Calculated properties

Compound	Space group	Functional	Remark	Result
SrMg2Sb2(0001) [P-3m1]/PbTiO3(100) [P4mm] interface	-	r²SCAN+rVV10	-	ideal work of separation (W_sep) 1.33 J m⁻²; minimum distance across the interface d_min 2.04 Å; interface dipole Δ 0.394 eV
film of ScPt3(100) [Pm-3m] on TiO2(100) [P42/mnm]	-	r²SCAN+rVV10 with HSE06 band edges	this method failed a lab check: a barrier's change between two metals on one substrate	n-type Schottky barrier height 0.446 eV; p-type Schottky barrier height 2.93 eV
vertical MoSeTe/ZrSe2 heterostructure of monolayers	-	HSE06 with r²SCAN's spin-orbit shift	unreliable, as it has next to no gap	theoretical energy gap of ZrSe2 1.08 eV; theoretical energy gap of MoSeTe 1.59 eV
film of Al(100) [Fm-3m] on Cu2CdGeSe4(001) [I-42m]	-	r²SCAN+rVV10 with HSE06 band edges	this method failed a lab check: a barrier's change between two metals on one substrate	n-type Schottky barrier height -0.0964 eV; p-type Schottky barrier height 0.924 eV
P21/c SrBiO3(10-1) on F-43m AlSb(110)	-	r²SCAN+rVV10	-	ideal work of separation (W_sep) 2.29 J m⁻²; minimum distance across the interface d_min 1.72 Å; interface dipole Δ -1.26 eV
NbFeSb(110) [F-43m]/Ge(110) [Fd-3m] interface, coincidence cell 3	-	r²SCAN+rVV10	-	ideal work of separation (W_sep) 2.64 J m⁻²; minimum distance across the interface d_min 2.36 Å; interface dipole Δ -0.284 eV
Bi(0001) on TiC(110) (rock salt structure)	-	r²SCAN+rVV10	-	interface spacing 1.89 Å
BaTi4O9 (barium tetratitanate)	Pmmn	r2SCAN	-	V/N 12.4 A^3/atom
Rb2S(110) [Fm-3m]/RbLaS2(10-14) [R-3m]	-	r²SCAN+rVV10 with HSE06 band edges	-	valence band discontinuity ΔEv (positive if higher in Rb2S) 0.463 eV; conduction band discontinuity ΔEc (positive if higher in Rb2S) -0.00473 eV
YAg(100) [Pm-3m]/ZnP2(001) [P43212] interface	-	r²SCAN+rVV10	-	minimum distance across the interface d_min 2.81 Å; interface dipole Δ -0.345 eV
TaN(10-11) [P-6m2]/NiSi(011) [Pnma] interface, coincidence cell 3	-	r²SCAN+rVV10	-	ideal work of separation (W_sep) 3.85 J m⁻²; minimum distance across the interface d_min 1.90 Å; work function of TaN minus that of NiSi -0.393 eV
ScPd3(100) [Pm-3m]/Au(100) [Fm-3m] interface, coincidence cell 2	-	r²SCAN+rVV10	-	ideal work of separation (W_sep) 3.80 J m⁻²; minimum distance across the interface d_min 2.83 Å; work function of ScPd3 minus that of Au -1.10 eV